Computed values

Q: What does GGA-PBEsol give for Ni1 Ta1 Ti2 (space group P4/mmm)?
A: The lowest zone-center optical phonon frequency (negative if imaginary) is 118.8 cm^-1.

Q: What does PET-OMat-S (machine-learned potential) give for Au1 Ga1 Ni2 (space group P4/mmm) (+2.4% biaxial strain in the (001) plane, other dimensions held)?
A: The lowest zone-center optical phonon frequency (negative if imaginary) is 76.31 cm^-1.

Task: estimate the HSE result for Cu2 Fe1 Pd1 (space group P4mm) (+2% uniaxial strain along [100]) (remark: doubtful: the run may have ended in a false, metastable or unconverged electronic or spin state).
Answer: lowest zone-center optical phonon frequency (negative if imaginary) 106.1 cm^-1

Q: What does r²SCAN give for Ga2AlBSb4 (space group P3m1) (+2% biaxial strain in the (0001) plane, other dimensions held)?
A: The lowest zone-center optical phonon frequency (negative if imaginary) is 41.38 cm^-1.